Task: estimate the DFT-PBEsol result for the band of the Si-H stretch of SiH bonded to three Si (5 modes per cell) at the reacting site before the step Si-H* + Hf(NEtMe)4 → Si-Hf(NEtMe)3* + HNEtMe on hydrogen-terminated silicon (111) with one hydrogen atom on every surface atom (1.2 nm² cell) (remark: not checked against measurements; rough, from few k-points).
Answer: sum of the two in-plane components of the infrared intensity per cell 0.0 km/mol

Q: What does DFT-PBEsol give for the band of the bend of OH bonded to Si (the lower in wavenumber of 2 such; one mode per cell) at the reacting site after the step O-H* + SiH3(NiPr2) → O-SiH3* + HNiPr2 on alpha-cristobalite SiO2 (101) surface carrying 4.9 × 10¹⁴ single silanols/cm² (1.6 nm² cell) (remark: not checked against measurements; the product may have lower forms; less sure, as it couples to atoms that were held; rough, from few k-points)?
A: The sum of the two in-plane components of the infrared intensity per cell is 74 km/mol.